Simulation summary

a-SiO2 between two Mo(110) contacts (1.8 extra O/nm²), Mo atom (bonded to 1 O at 2.36 Å, 8 Mo at 2.52 to 3.05 Å and 1 La at 3.10 Å; bonded to the added La; in the electrode's outer plane) at La on Mo's site (1.6 Å into the amorphous SiO2 from the electrode's outer plane) in a stack by LAK ΔSCF on r²SCAN geometries (remark: atoms' shifts narrowly missed their lab check; one small model of the interface; the stack has a lower, rebuilt form; includes a wider rearrangement of the stack; atoms move off their sites) → Mo 3d core-level shift relative to the same atom in the defect-free structure -0.44 eV